Calculated properties

According to r²SCAN, La3Pt2Si4 in C2/m, no. 12 has a La 5d PDOS at E_F (states/eV/La atom) of 0.58, a La 4f PDOS at E_F (states/eV/La atom) of 0.064, a Pt 5d PDOS at E_F (states/eV/Pt atom) of 0.24 and a Si 3p PDOS at E_F (states/eV/Si atom) of 0.31. At the r2SCAN+rVV10 level, In2Sn2Bi in P-3m1 shows an In 5s PDOS at E_F (states/eV/In atom) of 0.15, an In 5p PDOS at E_F (states/eV/In atom) of 0.30, a Sn 5s PDOS at E_F (states/eV/Sn atom) of 0.081, a Sn 5p PDOS at E_F (states/eV/Sn atom) of 0.45, a Bi 6s PDOS at E_F (states/eV/Bi atom) of 0.024 and a Bi 6p PDOS at E_F (states/eV/Bi atom) of 0.53. According to r²SCAN, ordered V3Sn0.75Si0.25 in Pmmm, no. 47 has a V 3d PDOS at E_F (states/eV/V atom) of 1.03, a Sn 5s PDOS at E_F (states/eV/Sn atom) of 0.010, a Sn 5p PDOS at E_F (states/eV/Sn atom) of 0.13 and a Si 3p PDOS at E_F (states/eV/Si atom) of 0.11. According to r²SCAN, Li2IrGa in F-43m has an Ir 5d PDOS at E_F (states/eV/Ir atom) of 0.43, a Ga 4s PDOS at E_F (states/eV/Ga atom) of 0.053 and a Ga 4p PDOS at E_F (states/eV/Ga atom) of 0.38. At the r²SCAN level, AuSc7S5 in Cmcm, no. 63 shows an Au 5d PDOS at E_F (states/eV/Au atom) of 0.099, a Sc 3d PDOS at E_F (states/eV/Sc atom) of 0.84 and a S 3p PDOS at E_F (states/eV/S atom) of 0.065. According to r²SCAN, Bi2Cu4S5 in R-3m, no. 166 has a Bi 6s PDOS at E_F (states/eV/Bi atom) of 0.011, a Bi 6p PDOS at E_F (states/eV/Bi atom) of 0.22, a Cu 3d PDOS at E_F (states/eV/Cu atom) of 0.40 and a S 3p PDOS at E_F (states/eV/S atom) of 0.36. At the r²SCAN level, MnRhCuZn in I-4m2 shows a Mn 3d PDOS at E_F (states/eV/Mn atom) of 0.12, a Rh 4d PDOS at E_F (states/eV/Rh atom) of 0.16, a Cu 3d PDOS at E_F (states/eV/Cu atom) of 0.036 and a Zn 3d PDOS at E_F (states/eV/Zn atom) of 0.004. According to r²SCAN, Sr2Mg17 in R-3m has a Sr 4d PDOS at E_F (states/eV/Sr atom) of 1.13. According to r²SCAN, RuIrSi2 in Cm has a Ru 4d PDOS at E_F (states/eV/Ru atom) of 0.48, an Ir 5d PDOS at E_F (states/eV/Ir atom) of 0.34 and a Si 3p PDOS at E_F (states/eV/Si atom) of 0.11. At the r²SCAN level, YCu3P2 in C2/m, no. 12 shows an Y 4d PDOS at E_F (states/eV/Y atom) of 0.21, a Cu 3d PDOS at E_F (states/eV/Cu atom) of 0.046 and a P 3p PDOS at E_F (states/eV/P atom) of 0.13. According to r2SCAN+rVV10, SrAu2As4 in Fddd, no. 70 has a Sr 4d PDOS at E_F (states/eV/Sr atom) of 0.006, an Au 5d PDOS at E_F (states/eV/Au atom) of 0.001, an As 4s PDOS at E_F (states/eV/As atom) of 0.001 and an As 4p PDOS at E_F (states/eV/As atom) of 0.036. According to r²SCAN, ZrNiIrSn in F-43m, no. 216 has a Zr 4d PDOS at E_F (states/eV/Zr atom) of 0.66, a Ni 3d PDOS at E_F (states/eV/Ni atom) of 1.15, an Ir 5d PDOS at E_F (states/eV/Ir atom) of 0.52, a Sn 5s PDOS at E_F (states/eV/Sn atom) of 0.039 and a Sn 5p PDOS at E_F (states/eV/Sn atom) of 0.36. At the r²SCAN level, Y2Ir3Ge in P63/mmc, no. 194 shows an Y 4d PDOS at E_F (states/eV/Y atom) of 0.39, an Ir 5d PDOS at E_F (states/eV/Ir atom) of 0.62, a Ge 4s PDOS at E_F (states/eV/Ge atom) of 0.085 and a Ge 4p PDOS at E_F (states/eV/Ge atom) of 0.41. According to r²SCAN, Sr2Pt6Ge3 in P-62m, no. 189 has a Sr 4d PDOS at E_F (states/eV/Sr atom) of 0.25, a Pt 5d PDOS at E_F (states/eV/Pt atom) of 0.34, a Ge 4s PDOS at E_F (states/eV/Ge atom) of 0.041 and a Ge 4p PDOS at E_F (states/eV/Ge atom) of 0.40. According to r²SCAN, TaWCrMn in F-43m, no. 216 has a Ta 5d PDOS at E_F (states/eV/Ta atom) of 0.16, a W 5d PDOS at E_F (states/eV/W atom) of 0.12, a Cr 3d PDOS at E_F (states/eV/Cr atom) of 0.40 and a Mn 3d PDOS at E_F (states/eV/Mn atom) of 0.23. According to r²SCAN, Mg14ZnBi in P-6m2, no. 187 has a Zn 3d PDOS at E_F (states/eV/Zn atom) of 0.005, a Bi 6s PDOS at E_F (states/eV/Bi atom) of 0.011 and a Bi 6p PDOS at E_F (states/eV/Bi atom) of 0.38. According to r²SCAN, Cr2CoC in Pnma has a Cr 3d PDOS at E_F (states/eV/Cr atom) of 0.39, a Co 3d PDOS at E_F (states/eV/Co atom) of 0.60 and a C 2p PDOS at E_F (states/eV/C atom) of 0.10. According to r²SCAN, Ce9Ni26P12 in P-6m2, no. 187 has a Ce 5d PDOS at E_F (states/eV/Ce atom) of 0.52, a Ce 4f PDOS at E_F (states/eV/Ce atom) of 1.47, a Ni 3d PDOS at E_F (states/eV/Ni atom) of 0.57 and a P 3p PDOS at E_F (states/eV/P atom) of 0.30. At the r2SCAN+rVV10 level, La5GeS5 in C2/m, no. 12 shows a La 5d PDOS at E_F (states/eV/La atom) of 0.42, a La 4f PDOS at E_F (states/eV/La atom) of 0.048, a Ge 4s PDOS at E_F (states/eV/Ge atom) of 0.001, a Ge 4p PDOS at E_F (states/eV/Ge atom) of 0.12 and a S 3p PDOS at E_F (states/eV/S atom) of 0.029. At the r²SCAN level, HfZr2Ir in I-42m, no. 121 shows a Hf 5d PDOS at E_F (states/eV/Hf atom) of 0.88, a Zr 4d PDOS at E_F (states/eV/Zr atom) of 1.05 and an Ir 5d PDOS at E_F (states/eV/Ir atom) of 0.27. At the r²SCAN level, MoNi9Si2 in P4/mmm, no. 123 shows a Mo 4d PDOS at E_F (states/eV/Mo atom) of 1.99, a Ni 3d PDOS at E_F (states/eV/Ni atom) of 0.60 and a Si 3p PDOS at E_F (states/eV/Si atom) of 0.36. According to r²SCAN, Ca4CoSn8 in Pmm2 has a Ca 3d PDOS at E_F (states/eV/Ca atom) of 0.36, a Co 3d PDOS at E_F (states/eV/Co atom) of 1.03, a Sn 5s PDOS at E_F (states/eV/Sn atom) of 0.055 and a Sn 5p PDOS at E_F (states/eV/Sn atom) of 0.41. According to r²SCAN, Ca3Ir4Ga7 in C2/m, no. 12 has a Ca 3d PDOS at E_F (states/eV/Ca atom) of 0.25, an Ir 5d PDOS at E_F (states/eV/Ir atom) of 0.45, a Ga 4s PDOS at E_F (states/eV/Ga atom) of 0.044 and a Ga 4p PDOS at E_F (states/eV/Ga atom) of 0.32. According to r²SCAN, In6AsO12 in R-3, no. 148 has an In 5s PDOS at E_F (states/eV/In atom) of 0.003, an In 5p PDOS at E_F (states/eV/In atom) of 0.007, an As 4s PDOS at E_F (states/eV/As atom) of 0.001, an As 4p PDOS at E_F (states/eV/As atom) of 0.002 and an O 2p PDOS at E_F (states/eV/O atom) of 0.72. According to r²SCAN, HfCo2Pd in P4/mmm has a Hf 5d PDOS at E_F (states/eV/Hf atom) of 0.22, a Co 3d PDOS at E_F (states/eV/Co atom) of 0.74 and a Pd 4d PDOS at E_F (states/eV/Pd atom) of 0.059. At the r²SCAN level, LaY2Sn in Cmcm, no. 63 shows a La 5d PDOS at E_F (states/eV/La atom) of 0.71, a La 4f PDOS at E_F (states/eV/La atom) of 0.071, an Y 4d PDOS at E_F (states/eV/Y atom) of 0.94, a Sn 5s PDOS at E_F (states/eV/Sn atom) of 0.015 and a Sn 5p PDOS at E_F (states/eV/Sn atom) of 0.22. According to r2SCAN+rVV10, RbK3Pt2As2 in Pm, no. 6 has a Pt 5d PDOS at E_F (states/eV/Pt atom) of 0.39, an As 4s PDOS at E_F (states/eV/As atom) of 0.001 and an As 4p PDOS at E_F (states/eV/As atom) of 0.57. At the r²SCAN level, La2Pd3PtZn4 in P-4m2, no. 115 shows a La 5d PDOS at E_F (states/eV/La atom) of 0.95, a La 4f PDOS at E_F (states/eV/La atom) of 0.097, a Pd 4d PDOS at E_F (states/eV/Pd atom) of 0.16, a Pt 5d PDOS at E_F (states/eV/Pt atom) of 0.20 and a Zn 3d PDOS at E_F (states/eV/Zn atom) of 0.008. At the r2SCAN+U level, CoO2 (cobalt dioxide) in Pnnm, no. 58 shows a Co 3d PDOS at E_F (states/eV/Co atom) of 0.023 and an O 2p PDOS at E_F (states/eV/O atom) of 0.019. According to r²SCAN, MgCuGa in Pnma has a Cu 3d PDOS at E_F (states/eV/Cu atom) of 0.080, a Ga 4s PDOS at E_F (states/eV/Ga atom) of 0.053 and a Ga 4p PDOS at E_F (states/eV/Ga atom) of 0.48. At the r²SCAN level, Ni2Si (dinickel silicide) in Cmcm, no. 63 shows a Ni 3d PDOS at E_F (states/eV/Ni atom) of 0.63 and a Si 3p PDOS at E_F (states/eV/Si atom) of 0.25. At the r²SCAN level, MgAuGe in F-43m, no. 216 shows an Au 5d PDOS at E_F (states/eV/Au atom) of 0.093, a Ge 4s PDOS at E_F (states/eV/Ge atom) of 0.039 and a Ge 4p PDOS at E_F (states/eV/Ge atom) of 0.69.